GaAlIn2Ni12 in I4/mmm, #139, (001) plane strained biaxially by -2.4%
functional: TM
total magnetic moment per atom: 0.20 μ_B/atom

In3Lu2Ce in P4/mmm, #123
functional: GGA-PBEsol
total magnetic moment per atom: 0.18 μ_B/atom

Ni6FeW in P4/mmm, #123, under 7.5 GPa
functional: LDA
total magnetic moment per atom: 0.55 μ_B/atom

PbRh2Cr in I4/mmm, #139, (001) plane strained biaxially by +2%
functional: GGA-PBEsol
total magnetic moment per atom: 0.00 μ_B/atom

SnFe10Ge in C2/m, #12, in the unit cell of Fe10SnPb
functional: GGA-PBEsol
total magnetic moment per atom: 1.82 μ_B/atom

Al2Ir2FeMnNb2 in P-4m2, #115, +1.5% biaxial strain parallel to (001), zero out-of-plane strain
functional: PBEsol+SOC
total magnetic moment per atom: 0.12 μ_B/atom

Cu3Mn2Hf in P4/mmm, #123, in the unit cell of HfMn2Zn3
functional: GGA-PBEsol
total magnetic moment per atom: 0.00 μ_B/atom

ScMnBr5 in C2/c
functional: GGA-PBEsol
total magnetic moment per atom: 0.71 μ_B/atom